Simulation summary

- O at the Σ3 (111)[1-10] symmetric tilt grain boundary in fcc Cu, substituting for Cu 2.6 Å from the boundary plane, one solute atom per 0.66 nm²: DFT-r2SCAN (remark: this method missed its lab check) solute trapping energy relative to an interstitial site in bulk Cu, negative if trapped 0.29 eV